Computed values

| Formula | Symmetry | Case | Functional | Remark | Result |
|---|---|---|---|---|---|
| intermetallic TaRu | P4/mmm, No. 123 | ε_biax = +1% in the (100) plane | DFT-PBEsol | - | R(589 nm) 51.44 %; index of refraction n for 589 nm light 4.013; imaginary part of the refractive index at 589 nm 2.816; index of refraction n for 193 nm light 1.217 |
| intermetallic Fe5Al3 | Cmmm, No. 65 | -1.5% [001] uniaxial strain | DFT (r2SCAN) | doubtful: it relaxed to a cell whose proportions differ from the given one's by over 8% | R(589 nm) 50.99 %; index of refraction n for 589 nm light 3.129; imaginary part of the refractive index at 589 nm 2.914; index of refraction n for 193 nm light 1.935; imaginary part of the refractive index at 193 nm 1.945 |
| TiAsS4 | P2/m, No. 10 | - | BEEF-vdW | - | R(589 nm) 27.48 %; index of refraction n for 589 nm light 2.557; imaginary part of the refractive index at 589 nm 1.205; index of refraction n for 193 nm light 0.768; imaginary part of the refractive index at 193 nm 2.303 |
| intermetallic Zr2Ta3Cr | R-3m, No. 166 | uniaxially strained by +2.4% along [1-100], zero transverse strain | DFT-PBEsol | - | R(589 nm) 62.17 %; index of refraction n for 589 nm light 3.987; imaginary part of the refractive index at 589 nm 4.158; index of refraction n for 193 nm light 1.300; imaginary part of the refractive index at 193 nm 2.671 |
| tantalum sulfide (TaS2) | R-3m, No. 166 | pressure: 6 GPa | MGGAC | - | R(589 nm) 40.04 %; index of refraction n for 589 nm light 2.088; imaginary part of the refractive index at 589 nm 2.096; index of refraction n for 193 nm light 2.774; imaginary part of the refractive index at 193 nm 1.653 |
| Y4LuP5 | I4/m | +1% biaxial strain in the (001) plane | DFT (r2SCAN) | - | R(589 nm) 36.33 %; index of refraction n for 589 nm light 3.318; imaginary part of the refractive index at 589 nm 1.483; index of refraction n for 193 nm light 1.971; imaginary part of the refractive index at 193 nm 2.069 |
| intermetallic Pt3AgGa2 | P4/mmm, No. 123 | - | DFT (r2SCAN) | - | R(589 nm) 51.19 %; index of refraction n for 589 nm light 2.744; imaginary part of the refractive index at 589 nm 2.910; index of refraction n for 193 nm light 2.117; imaginary part of the refractive index at 193 nm 1.635 |
| intermetallic NbRh2Zn | I4/mmm, No. 139 | under +5.4% shear between [001] and [110] | DFT-PBEsol | - | R(589 nm) 57.13 %; index of refraction n for 589 nm light 4.747; imaginary part of the refractive index at 589 nm 3.357; index of refraction n for 193 nm light 1.014 |
| yttrium oxide (YO2) | P42/mnm, No. 136 | - | DFT (r2SCAN) | - | R(589 nm) 61.41 %; index of refraction n for 589 nm light 0.341; imaginary part of the refractive index at 589 nm 1.317; index of refraction n for 193 nm light 2.020; imaginary part of the refractive index at 193 nm 0.035 |
| lanthanum copper oxide (LaCuO3) | R-3c, No. 167 | -1% [0001] uniaxial strain | DFT (r2SCAN) | - | R(589 nm) 42.94 %; index of refraction n for 589 nm light 1.243; imaginary part of the refractive index at 589 nm 1.919; index of refraction n for 193 nm light 2.025; imaginary part of the refractive index at 193 nm 1.043 |
| tantalum tungsten boride (TaW2B4) | Immm, No. 71 | under +2.25% shear between [100] and [010] | DFT-PBEsol | doubtful: the differences between the cells may be largely numerical noise or rounding | R(589 nm) 68.19 %; index of refraction n for 589 nm light 2.719; imaginary part of the refractive index at 589 nm 4.512; index of refraction n for 193 nm light 2.190; imaginary part of the refractive index at 193 nm 2.298 |
| calcium copper selenide (CaCu2Se4) | I41/a, No. 88 | pressure: 1 GPa | DFT-PBEsol | - | R(589 nm) 52.02 %; index of refraction n for 589 nm light 1.756; imaginary part of the refractive index at 589 nm 2.655; index of refraction n for 193 nm light 1.681; imaginary part of the refractive index at 193 nm 1.579 |
| SrCaFePbO6 | F-43m, No. 216 | - | DFT (r2SCAN) | - | R(589 nm) 21.01 %; index of refraction n for 589 nm light 2.434; imaginary part of the refractive index at 589 nm 0.731; index of refraction n for 193 nm light 1.882; imaginary part of the refractive index at 193 nm 0.634 |
| titanium nitride (Ti4N3) | I4/mmm, No. 139 | - | v2-sregTM | - | R(589 nm) 56.48 %; index of refraction n for 589 nm light 2.637; imaginary part of the refractive index at 589 nm 3.318; index of refraction n for 193 nm light 2.047; imaginary part of the refractive index at 193 nm 1.790 |
| nickel platinum silicide (NiPt3Si8) | Pm-3m, No. 221 | ε_biax = -1.2% in the (110) plane | DFT (r2SCAN) | - | R(589 nm) 38.26 %; imaginary part of the refractive index at 193 nm 2.064 |
| InGa2NAsP | Pm, No. 6 | keeping the InAl2NAsP lattice | DFT-PBEsol | - | R(589 nm) 32.74 %; index of refraction n for 589 nm light 3.603; imaginary part of the refractive index at 589 nm 0.491; index of refraction n for 193 nm light 1.588; imaginary part of the refractive index at 193 nm 2.471 |